DFT (r2SCAN) run on amorphous InGaZnO4 of low density (5.53 g/cm³), O atom (bonded to 1 Ga and 2 Zn at 1.84 to 1.91 Å) (the lower in coupling of 2 such), defect-free, quenched sample 3 (remark: such values missed their lab check; a learned potential made the glass) finished: nuclear quadrupole coupling constant C_Q of ¹⁷O = 4.76 MHz, quadrupole asymmetry parameter η = 0.73
r2SCAN with semicore states run on amorphous indium gallium zinc oxide with an atomic ratio of In:Ga:Zn = 2:2:1, O atom (bonded to 3 In and 1 Zn at 2.04 to 2.37 Å), defect-free, quenched sample 6 (remark: such values missed their lab check; a learned potential made the glass) finished: nuclear quadrupole coupling constant C_Q of ¹⁷O = -5.03 MHz
DFT (r2SCAN) run on amorphous In-Ga-Zn oxide (In:Ga:Zn = 1:3:2), O atom (bonded to 1 Ga and 2 Zn at 1.79 to 2.01 Å), defect-free, quenched sample 1 (remark: such values missed their lab check; a learned potential made the glass) finished: nuclear quadrupole coupling constant C_Q of ¹⁷O = 3.49 MHz, quadrupole asymmetry parameter η = 0.89
DFT (r2SCAN) run on amorphous indium gallium zinc oxide with an atomic ratio of In:Ga:Zn = 2:1:1, O atom (bonded to 4 In; 3.88 Å from the defect) at an O vacancy (charge 0; the missing O was bonded to 3 In and 1 Zn; nearest metals Zn at 1.7 Å, In at 2.1 Å, In at 2.1 Å, In at 2.6 Å and In at 3.5 Å) (remark: such values missed their lab check; a learned potential made the glass) finished: nuclear quadrupole coupling constant C_Q of ¹⁷O = 2.03 MHz, quadrupole asymmetry parameter η = 0.63